compound	symmetry	method	result
LiAgCO3	Pm	HSE06@PBE	calculated direct band gap 4.077 eV
tantalum hafnium carbide (TaHfC₂)	#187	PET-OMAD-S (machine-learned potential)	V/N 11 Å^3/atom
stannite ZnCu₂GeS₄	#121	GGA-PBEsol	V/N 18 Å^3/atom
lanthanum lutetium oxide (LaLuO₃)	#140	GGA-PBE	electron effective mass m* 1.01 m₀